Simulation summary

Tb2O3/GaN stack / DFT-r2SCAN (remark: a learned potential made the glass) / insulator density 7.70 g cm⁻³ / electronic dielectric constant of the gate insulator 3.81
monoclinic CuAl (001) on a cubic NiO (100) substrate / r2SCAN+rVV10 / shortest interatomic distance across the interface 1.87 Å / interfacial dipole energy 0.819 eV
tetragonal Cu2ZnSnS4 (100)/tetragonal ZrO2 (100) interface / r2SCAN+rVV10 with HSE06 band edges / VBO (Cu2ZnSnS4 relative to ZrO2) 3.14 eV / CBO (Cu2ZnSnS4 relative to ZrO2) -1.22 eV
tetragonal CdZnTe2 (112) [zincblende (110)] on a tetragonal MgF2 (100) substrate, fit 3 / r2SCAN+rVV10 / work of separation 0.370 J m-2 / shortest interatomic distance across the interface 2.25 Å / interfacial dipole energy -0.371 eV
cubic Ge (110) on a rhombohedral B (11-20) substrate / r2SCAN+rVV10 / work of separation 2.37 J m-2 / shortest interatomic distance across the interface 1.99 Å / interfacial dipole energy 0.463 eV
1L MoSe2/Pt (100) interface / r2SCAN+rVV10 with HSE06 band edges (remark: this method failed a lab check: a barrier's change between two contacts, against spectra) / electron injection barrier 0.981 eV / hole injection barrier 0.824 eV
monoclinic LaTaO4 (001) on a hexagonal Si3N4 (10-10) substrate, fit 2 / r2SCAN+rVV10 / work of separation 2.81 J m-2 / shortest interatomic distance across the interface 1.66 Å / interfacial dipole energy -3.63 eV
C2/c Nb2O5(100) on I-42d CuInSe2(101) / r2SCAN+rVV10 with HSE06 band edges / VBO (Nb2O5 relative to CuInSe2) -3.27 eV / CBO (Nb2O5 relative to CuInSe2) 0.0999 eV
VSi2/GaAs (100) Schottky junction / DFT-r2SCAN / energy per unit interface area 1.68 J m-2
orthorhombic FeAl6 (001)/hexagonal WSe2 (0001) interface / r2SCAN+rVV10 with HSE06 band edges (remark: this method failed a lab check: a barrier's change between two metals on one substrate) / electron injection barrier 0.532 eV / hole injection barrier 0.884 eV
Nb(110) on Al-ended Ti3AlC2(0001) (312 MAX structure) / r2SCAN+rVV10 / work of separation 3.89 J m-2 / Wad (capped at 2γ_metal) 3.89 J m-2 / Young's contact angle 55.2 degrees / interface spacing 2.27 Å
CaC2 (space group I4/mmm) / DFT-HSE06 / calculated minimum direct band gap 3.72 eV
tetragonal Sn (110) on a cubic TmTl (110) substrate, fit 2 / r2SCAN+rVV10 / work of separation 1.69 J m-2 / shortest interatomic distance across the interface 3.07 Å / work function difference (Sn minus TmTl) 0.647 eV
monoclinic Al2O3 (100)/tetragonal BaTiO3 (100) interface / r2SCAN+rVV10 with HSE06 band edges / VBO (Al2O3 relative to BaTiO3) 0.0403 eV / CBO (Al2O3 relative to BaTiO3) 3.39 eV
Fm-3m TiN(100) on P213 FeSi(100) / r2SCAN+rVV10 / shortest interatomic distance across the interface 1.89 Å / interfacial dipole energy -1.77 eV
Fm-3m Al(111) on P-31m Li2ZrF6(10-11), fit 4 / r2SCAN+rVV10 (remark: this method failed a lab check: work of separation) / work of separation 0.230 J m-2